Simulation summary

Calculations on an O atom (bonded to 1 In, 1 Ga and 2 Zn; 2.68 Å from the defect) at interstitial H (charge +1; as a hydroxyl; nearest metals Zn at 2.3 Å, In at 2.5 Å, Zn at 2.6 Å, Ga at 2.6 Å and Zn at 2.8 Å) in amorphous-phase InGaZnO4 with HSE06 on r2SCAN geometries (remark: such values missed their lab check; a learned potential made the glass) yield a ¹⁷O quadrupolar coupling constant C_Q of 1.27 MHz.